DFT results

We ran r²SCAN on tetragonal Ru₂Al₃ (space group I4/mmm) (Os₂Al₃-type, uniaxial tension along [110], other stress components relaxed) (remark: past the first instability in r2SCAN) and found that its volume strain εV in tension at ε = 10% is 6.1 %, its volume strain εV in tension at ε = 12.5% is 7.8 %, its volume strain εV in tension at ε = 15% is 9.7 %, its volume strain εV in tension at ε = 17.5% is 11.5 %, its volume strain εV in tension at ε = 20% is 13.4 % and its volume strain εV in tension at ε = 22.5% is 15.4 %.
We ran r²SCAN on cubic Y₂O₃ (space group Ia3̄) (bixbyite structure, uniaxial tension along [100], other stresses relaxed) and found that its volume strain εV in tension at ε = 15% is 6.1 % and its volume strain εV in tension at ε = 17.5% is 7.5 %.
When ordered O-for-Ge substitution (1 per 16 Ge sites) in Ge (space group Fd3̄m) (charge-neutral Ge₁₅O supercell, space group Imm2, sheared along [112̄] on the (111) plane, all other stresses zero) is calculated with r²SCAN (remark: the cell distorts with no load, and only one orientation of that was followed), the shear-induced dilatation at 1.4% shear strain is 0.0 %, the shear-induced dilatation at 3.5% shear strain is 0.0 %, the shear-induced dilatation at 7% shear strain is 0.0 %, the shear-induced dilatation at 10.5% shear strain is 0.0 %, the shear-induced dilatation at 14% shear strain is 0.0 % and the shear-induced dilatation at 17.5% shear strain is -0.2 %.
We ran r²SCAN on hexagonal CdSe (space group P6₃mc) (wurtzite phase, under uniaxial tensile stress in the [101̄0] direction) and found that its volume strain εV in tension at ε = 22.5% is 11.4 %.
We ran r²SCAN on hexagonal CdS (space group P6₃mc) (wurtzite phase, under uniaxial tensile stress in the [0001] direction) and found that its volume strain εV in tension at ε = 1% is 0.3 %, its volume strain εV in tension at ε = 2.5% is 0.9 %, its volume strain εV in tension at ε = 5% is 1.8 %, its volume strain εV in tension at ε = 7.5% is 2.7 %, its volume strain εV in tension at ε = 10% is 3.8 % and its volume strain εV in tension at ε = 12.5% is 5.1 %.
When ordered Os-for-W substitution (1 per 16 W sites) in W (space group Im3̄m) (neutral W₁₅Os supercell, space group Pm-3m, uniaxial tension along [100], transverse stresses relaxed) is calculated with r²SCAN, the volume strain εV in tension at ε = 1% is 0.4 %, the volume strain εV in tension at ε = 2.5% is 1.1 %, the volume strain εV in tension at ε = 5% is 2.1 %, the volume strain εV in tension at ε = 7.5% is 3.0 %, the volume strain εV in tension at ε = 10% is 3.7 % and the volume strain εV in tension at ε = 12.5% is 4.2 %.
When cubic V (space group Im3̄m) (under uniaxial tension along [111], all other stress components relaxed) is calculated with r²SCAN, the volume strain εV in tension at ε = 7.5% is 0.6 %, the volume strain εV in tension at ε = 10% is 1.0 %, the volume strain εV in tension at ε = 12.5% is 1.8 %, the volume strain εV in tension at ε = 15% is 2.8 %, the volume strain εV in tension at ε = 17.5% is 3.9 % and the volume strain εV in tension at ε = 20% is 5.1 %.
When hexagonal NbSi₂ (space group P6₂22) (C40, tension ∥ [21̄1̄0], all other σij = 0) is calculated with r²SCAN, the volume strain εV in tension at ε = 15% is 10.9 %, the volume strain εV in tension at ε = 17.5% is 12.5 %, the volume strain εV in tension at ε = 20% is 14.1 % and the volume strain εV in tension at ε = 22.5% is 15.7 %.
We ran r²SCAN on TaAl3 (space group I4/mmm) (D022 structure, in compression along [100], other stresses relaxed) and found that its relative volume change at 11% compressive strain is -3.7 %, its relative volume change at 11.6% compressive strain is -3.6 %, its relative volume change at 12% compressive strain is -3.5 %, its relative volume change at 12.5% compressive strain is -3.4 %, its relative volume change at 13% compressive strain is -3.2 % and its relative volume change at 14% compressive strain is -2.2 %.
When cubic BaSnO₃ (space group Pm3̄m) (cubic perovskite, ideal tensile test along [100], cell free to relax under zero stress in the other components) is calculated with r²SCAN (remark: past the first instability in r2SCAN), the volume strain εV in tension at ε = 7.5% is 4.2 %, the volume strain εV in tension at ε = 10% is 5.7 %, the volume strain εV in tension at ε = 12.5% is 7.3 %, the volume strain εV in tension at ε = 15% is 8.9 %, the volume strain εV in tension at ε = 17.5% is 10.6 % and the volume strain εV in tension at ε = 20% is 12.3 %.
We ran r²SCAN on cubic PtAl₂ (space group Fm3̄m) (fluorite lattice, pulled along [210], free to deform laterally and in shear) (remark: past the first instability in r2SCAN) and found that its volume strain εV in tension at ε = 25% is 8.3 %, its volume strain εV in tension at ε = 27.5% is 9.7 %, its volume strain εV in tension at ε = 30% is 10.8 %, its volume strain εV in tension at ε = 32.5% is 12.1 %, its volume strain εV in tension at ε = 35% is 13.4 % and its volume strain εV in tension at ε = 37.5% is 14.8 %.
When hexagonal MoP (space group P6̄m2) (WC prototype, fully relaxed shear in the (0001)[21̄1̄0] slip system) is calculated with r²SCAN, the shear-induced dilatation at 21% shear strain is 3.5 %.